Compound & Space group & System & Theory & Near-Fermi-level density of states (DOS, window half-width ≈ 0.4 eV) [states/eV per atom] \\
\hline
Zn$_4$CuNiSe$_8$ & F-43m, no. 216 & - & TM & 0.769 \\
GeSi$_6$C$_6$Sn & Cm, no. 8 & neutral C vacancy defect (site 4 of 6), 28-atom supercell & r2SCAN+SOC & 0.104 \\